DFT results

We ran GGA-PBEsol on CdS(10-10) surface [P6_3/mmc, no. 194] (9.9 Å film) and found that its electron affinity χ is 5.04 eV. Measurements on CdS (P63mc) find an electron affinity of 4.5 eV.
When a film with its surfaces parallel to the (0001) planes of SiO2 (about 9 Å thick, with S for the outermost O) is calculated with LDA, the electron affinity χ is 4.33 eV.
When rock-salt AgCl(110) surface [Fm-3m, no. 225] (21.2 Å film) is calculated with HSE06@PBE, the calculated lowest direct bandgap is 2.470 eV. When bulk AgCl (Fm-3m) is measured, the smallest direct gap is 5.15 eV (single crystal, direct transition at zone centre).
We ran GGA-PBEsol on MgHgSi2O6 [R3, no. 146] and found that its E_form is -2.26 eV atom⁻¹.
We ran GGA-PBE on the (11-20) surface of HgZnSe2 [P3m1] (8.5 Å film) and found that its surface energy per unit area is 0.12 J/m^2.
When Ga2AlP3(11-20) surface [P3m1, no. 156] (7.8 Å film) is calculated with PET-OMAD-S (machine-learned potential), the surface energy per unit area is 0.92 J/m^2.
When WSiC2(11-20) surface [R3m, no. 160] (6.2 Å film) is calculated with GGA-PBE, the mean nearest-neighbor separation is 1.888 Å, the film thickness measured between the outermost atomic centers is 4.903 Å and the smallest interatomic separation is 1.810 Å.
We ran GGA-PBE on Si2CGe [P3m1, no. 156] and found that its lattice parameter along the a axis is 3.462 Å and its lattice constant c is 5.954 Å.
We ran GGA-PBE on a neutral S vacancy (site 8 of 8) in CdZn7S8 [P3m1] (48-atom cell, from the pure elements) and found that its E_form is 3.16 eV.
When HfZr2SnO8 [P-42m, no. 111] is calculated with GGA-PBE, the E_form is -2.97 eV atom⁻¹.
When the (001) surface of ZnSb2 [Pa-3] (6.6 Å film) is calculated with r²SCAN+D4, the WF is 4.82 eV.
When Al_Cd in CdHgSeTe [R3m, no. 160] (1 in 7) is calculated with GGA-PBEsol, the energy of substitution is 0.34 eV.
We ran PET-MAD-S 1.6 (machine-learned potential) on Hf4N3(100) surface [I4/mmm, no. 139] (11.2 Å film) and found that its surface energy per unit area is 1.80 J/m^2.
We ran GGA-PBE on HfTiCSi(010) surface [Pmc2_1, no. 26] (4.8 Å film) and found that its electronic density of states near the Fermi level (within about 0.2 eV) is 0.857 states/eV per atom.
When NaLiTaNbO6 [R3, no. 146] is calculated with GGA-PBE, the average electron effective mass is 1.17 m_e.
When MgCdZn2Ge2O8 [Imm2] is calculated with r²SCAN (remark: doubtful: it includes the strain energy of another functional's geometry), the E_form is -1.87 eV atom⁻¹.
We ran GGA-PBE on the (100) surface of Ga5As4Sb [Imm2] (8.1 Å film) and found that its electron affinity χ is 3.89 eV.
When a (001)-oriented surface of thenardite (Na2SO4) [Fddd, no. 70] (6.2 Å film) is calculated with HSE06@PBE, the electron affinity χ is 1.91 eV.
We ran LDA on rock-salt TaC(110) surface (11.1 Å film) (remark: doubtful: it includes the strain energy of another functional's geometry) and found that its surface energy per unit area is 3.79 J/m^2. Measurements on TaC (phase not stated) find a mean surface energy of 1.29 J/m² (1373 K).
When HfZrTiN3(010) surface [Imm2, no. 44] (6.7 Å film) is calculated with GGA-PBEsol, the surface energy per unit area is 1.58 J/m^2.
When Sc4InN5 [R-3m] is calculated with HSEsol, the calculated largest energy gap near the Fermi level is 1.408 eV and the calculated energy of the lowest unoccupied state relative to the highest occupied state is 1.408 eV.
When rock-salt ZnO(001) surface [Fm-3m, no. 225] (14.9 Å film) is calculated with PET-OMAD-S (machine-learned potential), the surface energy per unit area is 0.68 J/m^2.
When W2Te3Se [P3m1, no. 156] is calculated with rev-vdW-DF2, the mass density is 9.442 g/cc, the mean nearest-neighbor separation is 2.681 Å, the lattice parameter along the a axis is 3.485 Å, the lattice constant c is 13.87 Å, the mean separation ⟨d⟩ between tellurium and its 3 closest neighbors is 2.736 Å and the mean separation ⟨d⟩ between selenium and its 3 closest neighbors is 2.574 Å.
We ran GGA-PBE on InAlS3 [R3c, no. 161] and found that its mass density is 3.966 g/cc, its mean nearest-neighbor separation is 2.444 Å, its lattice parameter along the a axis is 6.368 Å, its lattice constant c is 17.02 Å and its mean separation ⟨d⟩ between aluminum and its 6 closest neighbors is 2.465 Å.
When Ag2CdSn [P21/m] is calculated with GGA-PBE, the lattice parameter along the a axis is 5.638 Å, the length of lattice vector b is 4.924 Å, the lattice constant c is 6.054 Å, the mass density is 8.831 g/cc, the mean nearest-neighbor separation is 2.963 Å and the conventional unit-cell parameter β is 90.67 deg.
We ran r²SCAN on Nb6PbSi [Pm-3, no. 200] and found that its isotropic shear modulus μ (Hill approximation) is 62.74 GPa, its polycrystalline Young's modulus (Hill) is 168.2 GPa, its polycrystalline Poisson's ratio ν (Hill average) is 0.340, its polycrystalline longitudinal elastic wave velocity vl is 5.348 km s⁻¹, its polycrystalline transverse sound velocity is 2.630 km s⁻¹ and its Debye temperature from elastic constants is 334.6 K.
We ran PBEsol+D3 on neutral V_Sb (next to 2 Al and 2 Ga) in Ga2AlSb3 [Cm, no. 8] (30-atom cell) and found that its calculated largest energy gap near the Fermi level is 0.256 eV and its calculated energy of the lowest unoccupied state relative to the highest occupied state is 0.000 eV.
When Hf substituting for Zr in ZrTiO4 [I-4m2] (1 in 5) is calculated with PET-OMat-S (machine-learned potential), the energy of substitution is -0.39 eV.
When the (11-20) surface of B2NP [R3m] (5.8 Å film) is calculated with LDA, the electron affinity χ is 4.47 eV.
When WReCo2P2 [Pmn2_1, no. 31] is calculated with GGA-PBEsol (remark: doubtful: it includes the strain energy of another functional's geometry), the E_form is -0.44 eV atom⁻¹.
When C49-TiSi2(001) surface (7.1 Å film) is calculated with r²SCAN, the WF is 4.52 eV. In experiments on TiSi2 (Fddd), the work function is 4 eV (approximate mid-value of reported values).
When C54 TiGe2(100) surface (6.2 Å film) is calculated with BLYP, the WF is 3.53 eV.